## Ca5RhPd2 (space group Pbam, #55)
r2SCAN meta-GGA results
Rh 4d orbital occupancy per atom: 9.2
occupied Rh 4d band center relative to the Fermi level: -1.73 eV
Pd 4d orbital occupancy per atom: 9.7
occupied Pd 4d band center relative to the Fermi level: -2.67 eV

## CrSbS2 (space group P21/m)
r2SCAN meta-GGA results
calculated density: 4.68 g/cm3

## FeGa2VO6 (space group C2/c, #15)
r²SCAN+U results
hole effective mass along the c axis: 5.1 m0

## Eu2CdP2 (space group Cmc2_1, #36)
r²SCAN+rVV10 results
volume per atom: 24.8 Å³/atom

## Zr6Ge2Si (space group P-62m)
r2SCAN meta-GGA results
L*: 78
CIE a*: 3
b* value: 17
metric chroma C*ab: 17

## CoIr5Al4 (space group P4/mmm, #123)
r2SCAN meta-GGA results
net magnetization: 0.00 μB per atom

## PdPt9Sn2 (space group P4/mmm, #123)
r2SCAN meta-GGA results
Pd 4d orbital occupancy per atom: 9.2
occupied Pd 4d band center relative to the Fermi level: -2.59 eV
Pt 5d orbital occupancy per atom: 9.0
occupied Pt 5d band center relative to the Fermi level: -3.34 eV
Sn 5s orbital occupancy per atom: 1.4
occupied Sn 5s band center relative to the Fermi level: -8.49 eV

## cristobalite-type PON (space group I2_12_12_1, #24)
HSE06 hybrid DFT results
calculated bandgap: 6.74 eV

## AgAuHF6 (space group P1, #1)
HSE06 hybrid DFT results
calculated bandgap: 2.60 eV

## Ba3OsO7 (space group P4/mbm)
r²SCAN shifted to the HSE06 gap results
refractive index perpendicular to the c axis at 589 nm: 2.56
c-axis refractive index at 589 nm: 2.70

## Mg3NiAu4 (space group P4/mmm, #123)
r2SCAN meta-GGA results
imaginary dielectric function ε2 (interband only) at 3 eV: 5.5
imaginary dielectric function ε2 (interband only) at 5 eV: 3.3

## La3RhPd2InSn2 (space group Amm2, #38)
r2SCAN meta-GGA results
mean imaginary part of the interband dielectric function from 800 to 2500 nm: 26

## HfTiCoCu (space group F-43m, #216)
r2SCAN meta-GGA results
abs(m_spin) on Hf (SOC): 0.19 μ_B
abs(m_spin) on Ti (SOC): 0.65 μ_B
abs(m_spin) on Co (SOC): 1.54 μ_B
total ms (with SOC): 0.11 μB per formula unit

## double perovskite Sm2NiMnO6
r²SCAN+U results
effective hole mass along the ab-plane normal: 1.1 m0
b-axis hole effective mass: 1.7 m0
hole effective mass along the a axis: 1.8 m0

## BiVS2 (space group P-1, #2)
r2SCAN meta-GGA results
occupied S 3p band center relative to the Fermi level: -3.57 eV

## Au3Sb (space group Pnma, #62)
r2SCAN meta-GGA results
L*: 87
CIE a*: 1
b* value: 4
metric chroma C*ab: 4